First-principles data

compound	system	theory	remark	decadic logarithm of an upper limit on the reaction rate constant in cm³ per molecule per second at 100 °C in the high-pressure limit	decadic logarithm of an upper limit on the reaction rate constant in cm³ per molecule per second at 200 °C in the high-pressure limit	decadic logarithm of an upper limit on the reaction rate constant in cm³ per molecule per second at 300 °C in the high-pressure limit	decadic logarithm of an upper limit on the reaction rate constant in cm³ per molecule per second at 400 °C in the high-pressure limit
ligand redistribution HfH3Cl(g) + AlH3(g) → HfH4(g) + AlH2Cl(g)	-	collision-limit rate theory on CCSD(T)//ωB97X-D3(BJ)	not checked against measurements; no saddle was found, and the real rate may be far lower; the pair may be trapped as a complex	-18.6	-16.6	-15.4	-14.4
the gas-phase insertion Nb(CH3)3Cl2 + SiCl2 → Nb(SiCl3)(CH3)3Cl	-	collision-limit rate theory on PW6B95-D3(BJ)//ωB97X-D3(BJ)	the same calculation in ωB97M-V missed its lab check on rates; no saddle was found, and the real rate may be far lower; may be far slower at low pressure	-9.6	-9.5	-9.5	-9.4
formation of Mo(SiCl2I)I3 from MoI4 and SiCl2 via gas-phase insertion	-	collision theory for hard spheres 5 Å across	not checked against measurements; no saddle was found, and the real rate may be far lower; may be far slower at low pressure	-9.6	-9.6	-9.5	-9.5
ligand redistribution Nb(CH3O)5(g) + AlCl3(g) → Nb(CH3O)4Cl(g) + Al(CH3O)Cl2(g)	-	collision theory for hard spheres 5 Å across	not checked against measurements; no saddle was found, and the real rate may be far lower; the pair may be trapped as a complex	-9.6	-9.6	-9.5	-9.5
the gas-phase protolysis YCl3 + HN(CH3)2 → Y(N(CH3)2)Cl2 + HCl	-	collision-limit rate theory on CCSD(T)//ωB97X-D3(BJ)	the same calculation in ωB97M-V missed its lab check on rates; no saddle was found, and the real rate may be far lower; the pair may be trapped as a complex	-24.5	-21.5	-19.5	-18.1
ligand redistribution AlH2Cl(g) + BH3(g) → AlH3(g) + BH2Cl(g)	-	collision-limit rate theory on r²SCAN-D4//ωB97X-D3(BJ)	not checked against measurements; no saddle was found, and the real rate may be far lower; the pair may be trapped as a complex	-18.2	-16.3	-15.0	-14.1
gas-phase ligand exchange Co(tmeda)Cl2 + AlI3 → Co(tmeda)ClI + AlClI2	tmeda: tetramethylethylenediamine	collision theory for hard spheres 5 Å across	not checked against measurements; no saddle was found, and the real rate may be far lower	-9.7	-9.7	-9.7	-9.6
ligand redistribution TaHCl4(g) + BH3(g) → TaH2Cl3(g) + BH2Cl(g)	-	collision-limit rate theory on r²SCAN-D4//ωB97X-D3(BJ)	not checked against measurements; no saddle was found, and the real rate may be far lower; the pair may be trapped as a complex	-15.3	-13.8	-12.9	-12.2
the gas-phase ligand exchange Cu(iPr-amd) + BCl3 → CuCl + BCl2N(C(CH3)(NCH(CH3)2))(CH(CH3)2)	iPr-amd: N,N'-diisopropylacetamidinate	collision theory for hard spheres 5 Å across	not checked against measurements; no saddle was found, and the real rate may be far lower; the pair may be trapped as a complex	-9.6	-9.5	-9.5	-9.5
homogeneous gas-phase protolytic reaction between NiHCl and H2 producing NiH2 and HCl	-	collision-limit rate theory on CCSD(T)//ωB97X-D3(BJ)	the same calculation in ωB97M-V missed its lab check on rates; no saddle was found, and the real rate may be far lower; a large T1 diagnostic; a ground state's spin is unsure; one step's saddle wasn't found in DFT	-28.7	-24.5	-21.7	-19.8
homogeneous gas-phase protolytic reaction between GaF3 and CH3CH2OH producing Ga(CH3CH2O)F2 and HF	-	collision-limit rate theory on r²SCAN-D4//ωB97X-D3(BJ)	the same calculation in ωB97M-V missed its lab check on rates; no saddle was found, and the real rate may be far lower; the pair may be trapped as a complex	-12.0	-11.6	-11.3	-11.1
the gas-phase ligand exchange ScH2Cl + BH3 → ScH3 + BH2Cl	-	collision-limit rate theory on CCSD(T)//ωB97X-D3(BJ)	not checked against measurements; no saddle was found, and the real rate may be far lower; the pair may be trapped as a complex	-28.8	-24.6	-21.9	-20.0
formation of Sc(SiBrF2)Br2 from ScBr3 and SiF2 via gas-phase insertion	-	collision-limit rate theory on CCSD(T)//ωB97X-D3(BJ)	the same calculation in ωB97M-V missed its lab check on rates; no saddle was found, and the real rate may be far lower; a species has a lower isomer; one step's saddle wasn't found in DFT; may be far slower at low pressure; the bond is only partly broken in the product	-9.5	-9.5	-9.4	-9.4
the gas-phase protolysis IrCl(CO)3 + (CH3)2NNH2 → Ir(CH3N(CH3)NH)(CO)3 + HCl	-	collision-limit rate theory on r²SCAN-D4//ωB97X-D3(BJ)	the same calculation in ωB97M-V missed its lab check on rates; no saddle was found, and the real rate may be far lower	-19.7	-17.9	-16.7	-15.8
ligand redistribution RuHCl(CO)3(g) + BH3(g) → RuH2(CO)3(g) + BH2Cl(g)	-	collision-limit rate theory on PBE0-D3(BJ)//ωB97X-D3(BJ)	not checked against measurements; no saddle was found, and the real rate may be far lower; the pair may be trapped as a complex	-9.2	-9.2	-9.1	-9.1
ligand redistribution YCl3(g) + AlI3(g) → YCl2I(g) + AlClI2(g)	-	collision-limit rate theory on PW6B95-D3(BJ)//ωB97X-D3(BJ)	not checked against measurements; no saddle was found, and the real rate may be far lower; the pair may be trapped as a complex	-9.8	-9.7	-9.7	-9.6